Computed values

HSE gives rhombohedral GaAlN2 [R3m] a calculated band gap of 3.9 eV. GGA-PBEsol predicts that Sn7C [Amm2] has a calculated band gap of 0.0 eV. HSE predicts that NaInH4 [Cmcm] has a calculated band gap of 5.2 eV. DFT-LDA gives CsCl-type VRu a calculated band gap of 0.0 eV. As measured, it has a band gap of 0 eV (CsCl type, a metal, no gap). DFT-LDA gives monoclinic CaMg2In2N4 [Cm] a calculated band gap of 0.7 eV. HSE predicts that tetragonal Nb3Mo2Ru [P4/mmm] (on the lattice of V3Mo2Ru) has a calculated band gap of 0.0 eV. optPBE-vdW gives orthorhombic Ta7Mo [Cmmm] (-0.8% biaxial strain in the (010) plane) a calculated band gap of 0.0 eV. HSE gives Al4N3P [P-43m] (+2.25% biaxial strain in the (001) plane, other dimensions held) a calculated band gap of 0.6 eV. HSE gives rhombohedral Ga2Al3P5 [R3m] a calculated band gap of 2.2 eV. HSE06+D3(BJ) predicts that monoclinic Sn2SSe3 [C2/m] has a calculated band gap of 1.0 eV. HSE06+D3(BJ) predicts that rhombohedral TiSnPtS6 [R3] (at 8 GPa) has a calculated band gap of 0.5 eV. HSE gives CdO [Pm-3n] a calculated band gap of 1.6 eV. Experimentally, CdO (Fm-3m) has an optical gap of 2.5 eV.